{"formula": "AuLa₂Se", "sg": "Cmcm", "xc": "r2SCAN+rVV10", "5d-projected electron count per La site in the occupied bands": 2.2, "barycentre of the filled part of the La 5d band referenced to the Fermi energy [eV]": -2.60, "4f-projected electron count per La site in the occupied bands": 0.2, "barycentre of the filled part of the La 4f band referenced to the Fermi energy [eV]": -2.42, "5d-projected electron count per Au site in the occupied bands": 9.5, "barycentre of the filled part of the Au 5d band referenced to the Fermi energy [eV]": -5.03}
{"formula": "SnIrMnTi", "sg": "F4̄3m", "xc": "DFT-r2SCAN", "magnetic moment [μB/atom]": 0.00}
{"formula": "Ca2MnSnCl8", "sg": "P2/m", "xc": "r2SCAN+U+rVV10", "ΔE to next VB (same spin) [eV]": 0.38}
{"formula": "Ba2YInO5", "sg": "Cmc21", "xc": "DFT-r2SCAN", "effective mass of holes in the c direction [m0]": 4.4, "a-axis hole effective mass [m0]": 6.7, "hole eff. mass (b direction) [m0]": 12}
{"formula": "LiNa₂PS₄", "sg": "I4̄2m", "xc": "DFT-r2SCAN", "E_above_hull [meV/atom]": 20, "E_coh per atom [eV/atom]": 3.42, "ρ_calc [g/cc]": 2.22}
{"formula": "RbAgTe", "sg": "P63/mmc", "xc": "r2SCAN+rVV10", "mean atoms-in-molecules (AIM) basin volume for Rb [Å3]": 28.2, "mean atoms-in-molecules (AIM) basin volume for Ag [Å3]": 27.9, "mean atoms-in-molecules (AIM) basin volume for Te [Å3]": 44.0}
{"formula": "MgTm₂Se₄ spinel", "xc": "r2SCAN+rVV10", "shear elastic modulus [GPa]": 22.1, "Young modulus [GPa]": 59.1, "negative ratio of transverse to axial strain": 0.34, "ρ_calc [g/cc]": 6.00, "K [GPa]": 61.2, "universal anisotropy index A^U": 0.64}
{"formula": "Ir₂Co₃", "sg": "R3̄m", "xc": "DFT-r2SCAN", "unscreened Drude plasma frequency ħω_p [eV]": 6.53, "smallest eigenvalue of the unscreened plasma frequency tensor [eV]": 5.19, "plasmonic FOM (−Re ε/Im ε) at 633 nm": 0.58, "absorptance averaged over the solar spectrum in the opaque limit [%]": 28, "luminous transmittance T_lum for a 10 nm thin film [%]": 17, "width of the hyperbolic region [eV]": 0.00}
{"formula": "Ga₃ZnAu₄Ca₂", "sg": "P4̄m2", "xc": "DFT-r2SCAN", "bandgap calculated with spin–orbit coupling (SOC) [eV]": 0.00}
{"formula": "ScHo₂K₃Te₆", "sg": "C2/m", "xc": "r2SCAN+rVV10", "density of states effective mass for electrons [m0]": 1.6, "effective density of states for electrons at T = 300 K [per cm³]": 4.9e+19, "energy of the next conduction band above the lowest one [eV]": 0.17, "effective hole mass [m0]": 0.49, "valence band DOS mass [m0]": 0.95, "valence band effective density of states Nv at 300 K [per cm³]": 2.3e+19}
{"formula": "SrLiSeBr", "sg": "R3̄m", "xc": "r2SCAN+rVV10", "ΔHf [eV/atom]": -2.00}
{"formula": "RhHfTe4", "sg": "P2/m", "xc": "r2SCAN+rVV10", "real part of the dielectric function at 633 nm": 9.9, "imaginary permittivity ε″ at 633 nm": 15}